Computed values

Tl-2212 (Ba2CaCu2Tl2O8), at 12 GPa by DFT (PBEsol) -> density of states N(E) averaged over approximately E_F ± 0.4 eV 0.155 states/eV per atom
InSe2 (space group P-3m1) by HISS -> density of states N(E) averaged over approximately E_F ± 0.2 eV 0.481 states/eV per atom, avg. Fermi velocity v_F 7.192 10⁵ m/s